Computed values

r²SCAN gives ordered Ba0.5Ca0.5AgIn (P-3m1) a bulk modulus B of 40 GPa.
r²SCAN gives TlCd(NO2)3 (R3) a bulk modulus B of 37 GPa.
r²SCAN predicts that BaPdIn (C2/m) has a bulk modulus B of 32 GPa.
r²SCAN+rVV10 gives NdTe2Se (Cmcm) a bulk modulus B of 49 GPa.
r²SCAN+rVV10 gives Sr2Bi2Te5 (P-3m1) a bulk modulus B of 32 GPa.
r²SCAN gives Li2PdH2 (I4/mmm) a bulk modulus B of 48 GPa.
r²SCAN+rVV10 predicts that C23H30O9 (P1) has a bulk modulus B of 10 GPa.
r²SCAN+rVV10 gives InBi3 (C222) a bulk modulus B of 51 GPa.
r²SCAN predicts that VPd5Zn (P4/mmm) has a bulk modulus B of 152 GPa.
r²SCAN gives La2Ir2Ge2C (C2/m) a bulk modulus B of 104 GPa.
r²SCAN predicts that TiVInC (P63mc) has a bulk modulus B of 141 GPa.
r²SCAN+U predicts that MgFeVMo3O14 (P21) has a bulk modulus B of 59 GPa.
r²SCAN+rVV10 gives C6H20I4N2O2Pb (P21/c) a bulk modulus B of 17 GPa.
r²SCAN+rVV10 predicts that Sr3Pd4Bi2Sb2 (P-3m1) has a bulk modulus B of 63 GPa.
r²SCAN gives SrAlNbO5 (C2/c) a bulk modulus B of 125 GPa.
r²SCAN predicts that double perovskite NaLa2OsO6 has a bulk modulus B of 116 GPa.
r²SCAN predicts that Ba2Sr3InGa5 (P-6m2) has a bulk modulus B of 34 GPa.
r²SCAN gives Rb2Be2Si2O7 (Pnn2) a bulk modulus B of 55 GPa.
r²SCAN gives Ir2Si (Pnma) a bulk modulus B of 303 GPa.
r²SCAN predicts that Y4NiAg3 (P4/mmm) has a bulk modulus B of 76 GPa.
r²SCAN predicts that Ge3P4 (P-43m) has a bulk modulus B of 64 GPa.
r²SCAN+rVV10 predicts that Ba2HfAs3 (Cmcm) has a bulk modulus B of 47 GPa.
r²SCAN predicts that Re4Si7 (Cm) has a bulk modulus B of 239 GPa.
r²SCAN gives Ca2MgPt2 (Immm) a bulk modulus B of 75 GPa.